{"compound": "V at the coincidence boundary between Cu (111) and Ru (0001)", "system": "one solute atom per 0.72 nm², matched at 13:12 surface cells, rotated by 16.1°, Ru strained by -2.7% and -2.7%", "method": "RPBE", "remark": "not checked against measurements; an idealized interface, with no sites tried inside the Ru", "solute binding energy at the most stable site relative to a substitutional site in bulk Cu, negative if bound [eV]": -1.03}
{"compound": "Pd at the Σ7 (321)[-111] symmetric tilt grain boundary in fcc Cu", "system": "one solute atom per 0.96 nm²", "method": "r2SCAN", "remark": "this method missed its lab check", "solute binding energy at the most stable site relative to a substitutional site in bulk Cu, negative if bound [eV]": -0.31}
{"compound": "Ca at the Cu(111)/TiN(111) coincidence interface with N-terminated TiN", "system": "one solute atom per 0.66 nm², matched at 4:3 surface cells, rotated by 30°, TiN strained by -2.4% and -2.4%", "method": "r2SCAN", "remark": "not checked against measurements; an idealized interface, with no sites tried inside the TiN; may depend strongly on the coverage; the two sides sheared, so it depends on the coverage", "solute binding energy at the most stable site relative to a substitutional site in bulk Cu, negative if bound [eV]": -1.96}
{"compound": "Be at the Cu(111)/bcc Ta(110) coincidence interface", "system": "one solute atom per 0.78 nm², matched at 14:10 surface cells, rotated by 10.2°, Ta strained by 3.1% and -2.7%", "method": "r2SCAN", "remark": "not checked against measurements; an idealized interface, with no sites tried inside the Ta", "solute binding energy at the most stable site relative to a substitutional site in bulk Cu, negative if bound [eV]": -0.27}
{"compound": "Zr at the Cu(111)/C-terminated 3C-SiC(-1-1-1) coincidence interface", "system": "substituting on the most compressed Cu site, one solute atom per 0.72 nm², matched at 13:9 surface cells, rotated by 13.9°, SiC strained by -1.4% and -1.4%", "method": "r2SCAN", "remark": "not checked against measurements; an idealized interface, with no sites tried inside the SiC", "solute segregation energy, referenced to a substitutional site in bulk Cu (negative values favour segregation) [eV]": -0.43}
{"compound": "Br segregant at the coincidence interface between Cu(111) and β-Si3N4(0001)", "system": "substituting for Cu 0.9 Å from the interface plane, one solute atom per 0.50 nm², matched at 9:1 surface cells, rotated by 0°, Si3N4 strained by -0.3% and -0.3%", "method": "r2SCAN", "remark": "not checked against measurements; an idealized interface, with no sites tried inside the Si3N4", "solute segregation energy, referenced to a substitutional site in bulk Cu (negative values favour segregation) [eV]": -0.73}